Simulation summary

Formula	Symmetry	System	Method	Remark	Substitution energy [eV]
Pd3P2S8	P-3m1	As substituting for P, 1 in 4	PBE+D3(BJ)	-	1.12
Ti₂ZrHfSe₈	Pmm2	Al_Ti defect (site 1 of 2), 1 in 4	SevenNet-0 (machine-learned potential)	doubtful: it relaxed to a cell whose proportions differ from the given one's by over 8%	1.25
A15 V₃Ge	-	Ga_Ge defect, 1 in 8	r2SCAN meta-GGA	-	0.70
K3LiGe4	Pnma	Na substituting for K (16-fold site), 1 in 12	DFT (PBEsol)	-	0.42
In	Fm3̄m	Zn_In defect, 1 in 27	PET-OMat-S (machine-learned potential)	-	0.32
Ti₃Si₃N₈	P6̄	Ga_Ti defect, 1 in 6	MACE-MPA-0 (machine-learned potential)	-	2.50
Ta₂ScLaO₈	P1	P_O defect (site 3 of 8), 1 in 16	DFT (PBEsol)	-	6.06
AlInPSb	Pmm2	Si_P defect, 1 in 8	DFT (PBE)	doubtful: it includes the strain energy of another functional's geometry	1.33